Computed values

formula & symmetry & case & method & remark & result \\
\hline
CuAgAl$_{2}$ & P$\bar{6}$m2 & - & PET-OMat-S (machine-learned potential) & without LO-TO splitting & highest phonon wavenumber at q = 0 (without LO–TO splitting) 295 cm^-1 \\
GaInO$_{3}$ & R32 & biaxially strained by -0.5% in the (0001) plane & GGA-PBEsol & - & average electron effective mass 0.18 m₀ \\
cubic perovskite CsCaBr3 & Pm-3m & - & DFT-LDA & doubtful & hole effective mass (harmonic mean over directions) 1.157 m₀ \\
TiWO5 & Amm2 & - & GGA-PBEsol & - & volume 12.9 Å^3/atom \\